- anatase-type ZrO2(001) surface, 13.3 Å thick film: rigid-ion Morse (force field) γ_surf 1.7 J m⁻² [expt.: ZrO2 (amorphous): mean surface energy 0.7 J/m² (surface enthalpy, derived from experimental data)]
- Al3Ag(001) surface (P2/c), 12.1 Å thick film: LDA (remark: doubtful: it includes the strain energy of another functional's geometry) γ_surf 1.0 J m⁻²
- AlB2-type TiB2 (P6/mmm), (11-20) surface, 6.0 Å film: PBEsol γ_surf 4.4 J m⁻²
- Al5PAs3Sb(010) surface (Imm2), 8.2 Å thick film: PBE γ_surf 0.7 J m⁻²
- LiPd (P-6m2), (11-20) surface, 5.5 Å film: PET-OMat-S (machine-learned potential) γ_surf 1.1 J m⁻²
- Cu4Ag3Pt(11-20) surface (R3m), 6.8 Å thick film: EAM (force field) γ_surf 1.5 J m⁻²
- rutile RhO2(100) surface, 4.5 Å thick film: PBE (remark: doubtful: it includes the strain energy of another functional's geometry) γ_surf 1.4 J m⁻²
- AgW3(111) surface (Pm-3m), 9.2 Å thick film: EAM (force field) γ_surf 1.8 J m⁻²